Simulation summary

amorphous phase of In-Ga-Zn-O with 2:1:3 cation stoichiometry, O atom (neighbours Zn at 1.87 Å (which has 3 O), In at 2.17 Å (6 O), In at 2.20 Å (5 O), In at 2.25 Å (5 O); 2.56 Å from the defect) at an O vacancy (charge +2; the missing O was bonded to 2 In, 1 Ga and 1 Zn; nearest metals In at 2.4 Å, In at 2.5 Å, Zn at 2.6 Å, Ga at 2.8 Å and Zn at 2.9 Å)
functional: r2SCAN ΔSCF
remark: not checked against measurements; a learned potential made the glass; without the cell's charged background, about 0.2 eV higher per unit of positive charge
O 1s binding energy relative to the average for oxygen in the defect-free film: 0.81 eV

the aqueous cleavage of the Ge-F bond of Ge(OH)3-F by water, 3 further explicit waters, in pure water, associative path
functional: ωB97M-V/C-PCM//B3LYP-D4
remark: this method missed its lab check; the change with temperature is unreliable
lg(k/s⁻¹) per bond from Eyring theory in pure H2O at 80 °C: 5.6
lg(k/s⁻¹) per bond from Eyring theory in pure H2O at 160 °C: 5.3

rupture of the silicon–oxygen bond of the low-k organosilicate model compound Si(CH3)(OH)2-OH by HF in an aqueous medium, 3 further explicit waters, etchant at 1 mol/L, associative path
functional: PBE0-D3(BJ)/SMD//B3LYP-D4
remark: this method missed its lab check; in ωB97M-V/SMD it lies below a neighboring minimum, so is no barrier from that side
ΔG‡ of TS2 (2 H transfers) measured from the separated reactants at 25 °C: 62.2 kJ/mol
G_rel of the 3rd TS (Si-O bond-breaking step, T = 25 °C, zero at isolated reactants): 32.7 kJ/mol

3C-SiC (space group F-43m, no. 216), Al dopant on a C site (Al_C), charge +1, 2 unpaired electrons
functional: hybrid DFT (HSE06)
remark: rough, as its electronic state depends on the k-points
on-site force constant of Al along the softest direction: 14.2 eV/Å²
intermediate principal on-site spring constant k_mid of aluminum: 14.2 eV/Å²
largest eigenvalue of the on-site force-constant matrix of Al: 23.5 eV/Å²

reaction 4/3 RhAl(s) + Rh(CH2CHCH2)(CO)2(g) → 2/3 Al2O3(s) + 7/3 Rh(s) + 15/4 C(s) + 5/4 CH4(g)
functional: rev-vdW-DF2
remark: this method missed its lab check, putting depositions too far uphill
reaction energy (electronic): -6.98 eV
Δ_rG at 200 °C, p_i = 1 bar for every gas: -6.38 eV
Δ_rG at 300 °C, p_i = 1 bar for every gas: -6.26 eV
Δ_rG at 400 °C, p_i = 1 bar for every gas: -6.13 eV

gaseous MoCp2H2
functional: PBE0-D3(BJ)
d_min(Mo-C), central atom to ligand: 2.227 Å
longest Mo-C bond length, centre to ligand: 2.317 Å
Mo-H bond distance, center to ligand: 1.675 Å
IAO atomic charge at the Mo centre: 0.64 e
QTAIM atomic charge q(Mo) at the central atom: 1.28 e

gas-phase reaction Si(OCH3)3(CH2CH2CH3) + Si(NH2)4 → Si(NH2)(OCH3)2(CH2CH2CH3) + Si(NH2)3(OCH3), second reactant: a molecular model of an amino group; surface modeled: silicon nitride
functional: PW6B95-D3(BJ)//ωB97X-D3(BJ)
remark: not checked against measurements; a lower saddle may exist
TS enthalpy at 298 K relative to separated reactants (singlet pathway, step 1 of 2): 64.5 kJ/mol

amorphous Si3N4, surface groups: 4.3 NH2/nm² + 4.3 NH/nm², reaction N-H* + Mo(NMe2)4 → N-Mo(NMe2)3* + HNMe2 (Mo(NMe2)4 = tetrakis(dimethylamido)molybdenum) at a full inhibitor layer of acetylacetone (enol) (bound by Hacac + NH2* → C5H7O2* + NH3; 3.4 per nm²), less one molecule per cell,, 1.16 nm² cell
functional: r2SCAN+rVV10
remark: one patch of a glass that a learned potential made; the slab has a lower form
Bader charge on the reacting Mo atom in the transition state: 1.93 e

Mo(110) (clean surface), reaction Mo(PhEt)2 → C16H19Mo* + H* (by C-H scission; Mo(PhEt)2 = bis(ethylbenzene)molybdenum) at a full inhibitor layer of ethanol (bound by EtOH → C2H5O* + ½ H2; 5.9 per nm²), less one molecule per cell,, 1.54 nm² cell, gas at 10 Pa
functional: transition-state theory on r2SCAN+rVV10
remark: not checked against measurements; an unconfirmed saddle; assumes that the H is carried off; the inhibitors move aside, over an unknown barrier; the reference layer relaxed to a lower form; with estimated vibrations
log10 of the net turnover frequency in s⁻¹ at 150 °C, neglecting competing reactions: -1.8
log10 of the net turnover frequency in s⁻¹ at 250 °C, neglecting competing reactions: -1.9
log10 of the net turnover frequency in s⁻¹ at 350 °C, neglecting competing reactions: -1.9

baddeleyite-type HfO2, Te dopant on an O site (Te_O), on the O site with 4 Hf neighbours at a mean 2.20 Å, net spin 1 μB at charge +3 and 0 μB at charge +2, in a metastable form at charge +2
functional: DD-r2SCAN
remark: it has rearranged away from the named sites; one charge is never the lowest (negative U); the host also self-traps holes; such values missed their lab check
vertical emission energy for radiative hole capture at charge state +2: 1.59 eV
vertical optical transition energy for hole ionization at q = +3: 4.21 eV

unsupported 3-cation-layer (111) slab cleaved from ferroelectric o-ZrO2 (Pca21), polar axis c, 1×2 cell, with 1 × (O²⁻ added on the positive face and O²⁻ taken off on the negative face) per 92 Å² cell
functional: r2SCAN+rVV10
remark: not checked against measurements
interlayer relaxation between cation layers 1 and 2 relative to the bulk (numbered from the positive polar surface): 1.8 %
interlayer relaxation between cation layers 2 and 3 relative to the bulk (numbered from the positive polar surface): -0.5 %

an isolated pair of neutral B and Tl atoms, lowest electronic state found, head-on collision, by centre-of-mass energy
functional: scalar-relativistic ωB97M-V
remark: not checked against measurements
closest-approach distance at 300 eV: 0.649 Å
closest-approach distance at 1000 eV: 0.4346 Å
closest-approach distance at 3000 eV: 0.2837 Å

GaEt3 adsorbed on bare W(110), coverage 0.88 per nm², intact
functional: vdW-DF2
remark: the same calculation in r2SCAN+rVV10 missed its lab check; at best metastable, as a reacted form is lower in r2SCAN+rVV10
adsorption energy (negative if bound): -0.96 eV

Ca-Si co-doped wurtzite AlN with 25% Ca and 25% Si on the cation sites, stress-free, one quasi-random Al24Ca12Si12N48 cell, uniform polarization reversal through the layered hexagonal structure
functional: DFT-LDA
remark: the same calculation in r2SCAN+rVV10 missed its lab check; real films switch at far lower fields
E_c (intrinsic, max. path slope, forward): 43.2 MV/cm
theoretical intrinsic coercivity from the steepest slope of the polarization-reversal path, backward: 31.8 MV/cm

nitrogen incorporated in place of oxygen in an amorphous oxide of In, Ga and Zn in the atomic ratio 1:1:4, at an O site originally bonded to Ga at 1.85 Å, Ga at 1.85 Å, Zn at 1.92 Å
functional: HSE06 (relaxed in HSE06)
remark: a learned potential made the glass; not checked against measurements, and a related check on crystals missed; one site in one model
reaction energy for filling the oxygen vacancy with ½N2 (charge state 0 → -1, Fermi level at the CBM, negative if favorable): -0.47 eV
reaction energy for filling the oxygen vacancy with ½N2 (charge state +2 → -1, Fermi level at the CBM, negative if favorable): -0.80 eV

Ti(N(CH3)2)3Cp adsorbed on Al-terminated γ-TiAl(110)
functional: rev-vdW-DF2
zero-point energy change on adsorption (ΔZPE): 0.07 eV
net adsorbate charge (Bader partitioning of the electron density): -0.24 e
adsorption-induced work function shift Δφ for a surface area of 1.83 nm² per adsorbate: -1.07 eV
ω_max of the adsorbate (harmonic): 3149 cm^-1

zircon-type HfSiO4, antisite Si on the Hf sublattice (Si_Hf), in its lowest form at each charge
functional: DFT (r2SCAN)
remark: the supercell may bias an open shell's anisotropy; not checked against measurements
gradient of formation energy against tensile biaxial strain, (001) plane, charge -1, p-type limit (E_F at VBM): -11 meV/%
dE_f/dε for uniaxial stress ∥ [100] (ε > 0 in tension, q = -1, E_F = E_VBM, min. over orientations): -32 meV/%
formation energy change per unit tensile strain under [100] uniaxial stress, highest value over orientations, q = -1, E_F at the valence band maximum: 22 meV/%

amorphous SiO2 with 4.1 OH per nm², reaction O-H* + Ru(EtCp)(dmpd) → O-Ru(dmpd)* + EtCpH (Ru(EtCp)(dmpd) = (2,4-dimethylpentadienyl)(ethylcyclopentadienyl)ruthenium), 1.45 nm² cell
functional: ωB97M-V//r2SCAN+rVV10
remark: r2SCAN+rVV10 missed its lab check on barriers; an approximate top, which may be no true saddle; one patch of a glass that a learned potential made; the saddle may be that of another motion; the slab has a lower form
activation energy E_a referenced to the adsorbed state: 1.65 eV
transition-state energy relative to the separated reactants: 0.33 eV

reaction AlH3(N(CH3)3)* → AlH2(N(CH3)3)* + H* on Al-terminated θ-CuAl2(001) precovered with 21.9 Cu per nm², 1.46 nm² cell
functional: harmonic transition-state theory on r2SCAN+rVV10//rev-vdW-DF2
remark: the same calculation in rev-vdW-DF2 missed its lab check on clean surfaces' barriers; the layer has a lower arrangement that the search missed; the barrier may be far too high, as the path may not begin at the reactant's lowest pose; the surface itself rearranges; counts from the reactant's rearranged layer; the top may be too high, as its layer is in a higher form than the reactant's; the layer is metastable; may be too fast, as any rise to the separated fragments isn't counted
base-10 logarithm of the reactive sticking coefficient at 300 °C: 0.0

solid Ru(C14H20Si2) (C14H20Si2 has SMILES C[Si](C)(c1ccc[cH-]1)[Si](C)(C)[c-]1cccc1), molecular crystal, space group P21/c, 4 formula units per primitive cell, hypothetical packing copied from the Os analogue
functional: r2SCAN+rVV10//rev-vdW-DF2
remark: the same calculation in rev-vdW-DF2 missed its lab check on differences between like compounds
magnitude of the static lattice energy (vibrations neglected): 119.0 kJ/mol
ΔH_subl at 298 K (est., static energy less 2RT): 114.0 kJ/mol

WOCl4* + SiCl3* → WOCl3* + SiCl4* on tetragonal WSi2(112) (Si termination)
functional: harmonic transition-state theory on optB88-vdW//rev-vdW-DF2
remark: the same calculation in rev-vdW-DF2 missed its lab check on barriers; the surface itself rearranges; a lower path, on which other bonds change too, may exist; the barrier may be far too high, as the path may not begin at the reactant's lowest pose; further bonds break past the saddle
log10 of the reverse rate constant in s⁻¹ at 300 °C, per site at unit coverages: -5.3

gaseous SiH(NEt2), name: (diethylamido)hydridosilicon
functional: CCSD(T)//ωB97X-D3(BJ)
remark: not checked against measurements; more diffuse functions might bind the anion more
electron affinity E(optimized neutral) − E(optimized anion): 0.07 eV
anion VDE: 0.12 eV

the reaction Al(CH3CH(CH2)CH3)3(g) + RuCp2(g) → RuAl(s) + 2 CpH(g) + 3 CH3C(CH2)CH3(g) + 1/2 H2(g)
functional: ωB97M-V with measured sublimation enthalpies and rev-vdW-DF2's formation energy of the solid
remark: this method missed its lab check
reaction enthalpy at 298 K: 0.96 eV

amorphous In-Ga-Zn oxide (In:Ga:Zn = 4:1:1), In atom (with a share of the trapped electrons; neighbours O at 2.07, 2.10 and 2.19 Å; nearest metal In at 2.98 Å; 1.69 Å from the defect) at an O vacancy (charge 0; the missing O was bonded to 4 In; nearest metals In at 1.7 Å, In at 1.9 Å, In at 2.4 Å, In at 2.7 Å and In at 3.5 Å)
functional: HSE06 ΔSCF on r2SCAN geometries
remark: not checked against measurements; a learned potential made the glass
In 3d binding energy relative to the average for indium in the defect-free film: 0.03 eV

gas-phase ion-pair formation e⁻ + OiPr → Me2CO⁺ + H⁻ + e⁻, parent molecule: isopropoxyl radical
functional: B2GP-PLYP-D3(BJ)//ωB97X-D3(BJ)
remark: not checked against measurements
thermodynamic threshold (T = 0 K): 9.50 eV

dissociative electron attachment to gas-phase MoCl producing Mo⁻ and Cl
functional: ωB97M-V//ωB97X-D3(BJ)
remark: not checked against measurements
thermodynamic threshold (T = 0 K): 3.23 eV

InGaZnO4 (space group P2/m, no. 10), Si dopant on a Ga site paired with a Ga monovacancy (Si_Ga–V_Ga), Ga and Zn ordered in rows, charge -1, spin 1/2, about C1 symmetry, nucleus: O with 3 In at 2.09 to 2.11 Å, 3.17 Å from the atom with the most spin
functional: hybrid DFT (HSE06)
remark: this charge is never the stable one
smallest-magnitude principal value of the ¹⁷O hyperfine tensor: -0.78 MHz
¹⁷O principal hyperfine coupling constant (middle by magnitude): -0.96 MHz
largest-magnitude principal value of the ¹⁷O hyperfine tensor: -13.3 MHz
core-polarization contribution to the ¹⁷O isotropic hyperfine coupling constant: 3.34 MHz

bare Ru(0001) slab, I atom (bonded to Hf, and to 3 Ru of the surface; one of 2 alike) of intact adsorbed HfI4, coverage 0.99 per nm²
functional: RPBE ΔSCF on r2SCAN+rVV10 geometries
remark: not checked against measurements; partly dissociated, with a bond stretched by over 18%
BE(I 3d5/2) + Φ(adsorbate-free surface) − BE(I 3d5/2, I bonded to Hf in HfI4 gas): -1.02 eV

sapphire (Al2O3), Br dopant on an O site (Br_O), net spin 0 μB at charge +1 and 1 μB at charge 0
functional: DD-r2SCAN
remark: one charge is never the lowest (negative U); such values missed their lab check
ΔE_rel at q = +1, initial geometry q = 0: 3.27 eV

SrAlGe (space group P-6m2, no. 187), r2SCAN structure
functional: r2SCAN + Boltzmann transport with a constant mean free path
remark: this method missed its lab check; the lattice has imaginary phonons at 295 K in one or more functionals; the mean Hall coefficient's sign depends on the scattering that is assumed
low-field ordinary Hall constant at 295 K for a field applied along the a direction (positive if hole-like): -0.345 ×10⁻¹⁰ m³/C
normal Hall coefficient at 295 K in a weak magnetic field parallel to c (negative for n-type conduction): -2.71 ×10⁻¹⁰ m³/C
direction-averaged initial slope dρ_H/dB of the ordinary Hall resistivity at 295 K (negative if electron-like): -1.13 ×10⁻¹⁰ m³/C

gas-phase dissociative electron attachment e⁻ + Htfac → CF3C(OH)CHCO⁻ (rearranged) + CH3, parent molecule: trifluoroacetylacetone (enol)
functional: B2GP-PLYP-D3(BJ)//ωB97X-D3(BJ)
remark: not checked against measurements
thermodynamic threshold (T = 0 K): 0.20 eV

amorphous Si2N2O with one added In atom, charge 0, mean over cells' lowest sites
functional: DFT (r2SCAN)
remark: a learned potential made the glass; charge or spin leaves the guest in some cells; the guest binds to a flaw of the glass in some cells
electrons lost by In according to Bader charge analysis: 0.71 e
M_tot: 1 μ_B